Calculated properties

| compound | space group | functional | remark | energy of formation [eV/atom] |
|---|---|---|---|---|
| Pt₃PdS₄ | C2/m | HSE06 hybrid DFT | - | -0.2 |
| Rh₂LaSi₂P | I4/mmm | DFT (PBEsol) | - | -0.9 |
| AgCs₃Te | P6₃/m | SOGGA | - | -0.5 |
| RuRhGa2 | P4/mmm | HSE06 hybrid DFT | - | -0.8 |
| PtFrO₂ | Cmcm | HSE06 hybrid DFT | - | -0.8 |
| Cs3NaAu4 | Pm-3m | r²SCAN-L | - | -0.3 |
| PtCo₂Ti | P4/mmm | r2SCAN meta-GGA | doubtful | -0.5 |
| Au5Cu | P4/mmm | r2SCAN meta-GGA | - | 0.0 |
| Ga₂Na₅ | R-3m | HSE06 hybrid DFT | - | 0.0 |
| LiCd2InS4 | I-42m | DFT (PBEsol) | - | -0.8 |
| HfZnMgO₄ | Cm | r²SCAN+D3(BJ)-ATM | - | -2.9 |
| MoSn2 | I4/mcm | r2SCAN meta-GGA | - | 0.1 |
| Ca2TaN3 | C2/c | r2SCAN meta-GGA | - | -1.5 |
| Hf2PdSi2 | Immm | DFT-LDA | - | -0.9 |
| Na₂CsBN₂ | I4/mmm | HSE06 hybrid DFT | - | -0.5 |
| AlGaN₂ | P3m1 | BLYP | doubtful: it includes the strain energy of another functional's geometry | -0.9 |
| Ga₆ZnIn | P4/mmm | BLYP | doubtful: it includes the strain energy of another functional's geometry | 0.2 |
| TiTa2Sb | P42/mmc | r²SCAN+D3(BJ) | - | -0.3 |
| AuNiSn | P4/nmm | MS-B86bl | doubtful: it includes the strain energy of another functional's geometry | -0.2 |
| Mo2Ge | P-31m | r2SCAN meta-GGA | - | 0.4 |
| ZnPdSb₂ | P-3m1 | SevenNet-l3i5 (machine-learned potential) | - | -0.3 |
| Nb₂HfSi₂C₅ | P3m1 | SevenNet-0 (machine-learned potential) | - | -0.1 |
| ZrCr2Mn | F-43m | LAK | doubtful: a missing or small moment may come from starting with too little spin, or none | 0.7 |
| WVSi₂C₄ | P3m1 | HSE06 hybrid DFT | - | 0.1 |